[GGA-PBEsol] RhKCs2F6 (Fm-3m, #225), Rb-for-K substitution, on 1 of 4 sublattice sites: ΔE_sub = 0.28 eV
[rVV10] AlInTe3 (No. 36): formation energy per atom = -0.31 eV atom⁻¹
[HSE06 hybrid DFT] AlInPt2Mg4 (No. 187), (11-20) surface, 4.5 Å film: computed bandgap energy = 0.00 eV
[r²SCAN+SOC] Au8Ge (I4/mmm), neutral Ge-on-Au antisite (next to 11 Au and 1 Ge), 27-atom cell, Ge-rich (remark: doubtful: it includes the strain energy of another functional's geometry): E_f = 0.51 eV
[r²SCAN+D3(BJ)-ATM] Zr4C3Si (No. 194), neutral interstitial H (H_i), 64-atom cell (remark: doubtful): D(E) averaged from about 0.4 eV below to about 0.4 eV above E_F = 0.200 states/eV per atom
[GGA-PBEsol] LiRhGa2 (Fm-3m), neutral Rh vacancy, 64-atom cell: D(E) averaged from about 0.4 eV below to about 0.4 eV above E_F = 0.353 states/eV per atom
[HISS] CuAgMg4 (No. 97), (100) surface, 9.7 Å film (remark: doubtful: it includes the strain energy of another functional's geometry): surface energy γ = 1.01 J/m^2
[HSE06 hybrid DFT] AuMgSr2 (No. 123), (110) surface, 10.8 Å film: work function Φ = 2.58 eV
[HSE06 hybrid DFT] CuMgAs (No. 156), (11-20) surface, 4.1 Å film: computed bandgap energy = 1.31 eV
[optB86b-vdW] SnIn6P4As2Sb (No. 5), middle pair (remark: doubtful: it includes the strain energy of another functional's geometry): pair interaction energy (negative = attractive) = -0.001 eV
[r2SCAN meta-GGA] AlZn2Au2 (No. 36): D(E) averaged from about 0.2 eV below to about 0.2 eV above E_F = 0.205 states/eV per atom, G_VRH = 32.31 GPa, aggregate Young's modulus Y (VRH) = 87.12 GPa, VRH Poisson's ratio = 0.348, polycrystalline P-wave velocity = 3.514 km/s, aggregate shear-wave velocity V_S = 1.695 km/s
[GGA-PBEsol] In5N2P2Sb (No. 119), (100) surface, 5.9 Å film: D(E) averaged from about 0.2 eV below to about 0.2 eV above E_F = 0.139 states/eV per atom
[HISS] Ca6O5F (No. 12), (010) surface, 10.1 Å film (remark: doubtful: it includes the strain energy of another functional's geometry): surface energy γ = 1.03 J/m^2
[r2SCAN meta-GGA] GaAl2InP2Sb2 (No. 1): volume = 25.7 Å³ per atom
[HSE06 hybrid DFT] Ag4Pd3 (No. 71), (100) surface, 5.6 Å film (remark: doubtful): work function Φ = 4.60 eV
[HSE06 hybrid DFT] GaScCa (No. 129), Ga-site Al (Al_Ga), 1 in 8 (remark: doubtful: the average over energy may be far from the value at the Fermi level itself, and can even change the other way): D(E) averaged from about 0.4 eV below to about 0.4 eV above E_F = 0.431 states/eV per atom
[HSE06 hybrid DFT] Cu2Pt3Fe (No. 65): D(E) averaged from about 0.4 eV below to about 0.4 eV above E_F = 0.309 states/eV per atom, spin polarization around the Fermi energy = -20.80 %, highest spin moment of any atom = 3.731 Bohr magnetons
[BEEF-vdW] ferberite (FeWO4) (P2/c): net spin moment = 0.67 μB per atom
[SevenNet-l3i5 (machine-learned potential)] KTlCl2 (R3m), (11-20) surface, 6.5 Å film: surface energy γ = 0.15 J/m^2
[HSE06 hybrid DFT] NbCo6Al5 (Cmmm), (010) surface, 12.2 Å film: D(E) averaged from about 0.2 eV below to about 0.2 eV above E_F = 0.306 states/eV per atom, spin polarization around the Fermi energy = 6.55 %, highest spin moment of any atom = 1.435 Bohr magnetons
[PET-OMat-S+D3(BJ) (machine-learned potential)] Mg5STe4 (No. 119): volume = 30.5 Å³ per atom
[r²SCAN+SOC] GaRh2LaGe (No. 107), Ga-site Cu (Cu_Ga), 1 in 5: D(E) averaged from about 0.4 eV below to about 0.4 eV above E_F = 0.486 states/eV per atom
[HSE12] Sc2InAl2N5 (Imm2), (010) surface, 6.6 Å film: ionisation energy = 4.83 eV
[HISS] W2S3Te (No. 8): computed bandgap energy = 1.40 eV
[r²SCAN+SOC] Al9PtMo2 (No. 146), Al-site Ga (Ga_Al) (site 3 of 5), 1 in 36: ΔE_sub = 0.35 eV
[HSE12] Hf2GeSb (No. 160), Sb-site Ga (Ga_Sb), 1 in 13: D(E) averaged from about 0.4 eV below to about 0.4 eV above E_F = 0.385 states/eV per atom
[HSE06 hybrid DFT] RhAsTe (No. 198): polycrystalline P-wave velocity = 5.441 km/s, aggregate shear-wave velocity V_S = 3.224 km/s, Debye temperature Θ_D from the average sound velocity = 395.1 K
[r2SCAN meta-GGA] Au5Ta (No. 38): D(E) averaged from about 0.4 eV below to about 0.4 eV above E_F = 0.487 states/eV per atom
[HSE06 hybrid DFT] Al8Mo2Nb (No. 12), (100) surface, 9.1 Å film: D(E) averaged from about 0.2 eV below to about 0.2 eV above E_F = 0.361 states/eV per atom
[r2SCAN meta-GGA] FeIrZr (No. 74): net spin moment = 0.83 μB per atom
[HSE06 hybrid DFT] BiCu2LaO2Se2 (No. 99), Bi-site Sb (Sb_Bi), 1 in 4: computed width of the largest electronic gap close to E_F = 1.008 eV, computed energy gap between occupied and unoccupied states = 1.008 eV
[GGA-PBEsol] VP4 (C2/c), (001) surface, 10.8 Å film: D(E) averaged from about 0.2 eV below to about 0.2 eV above E_F = 0.465 states/eV per atom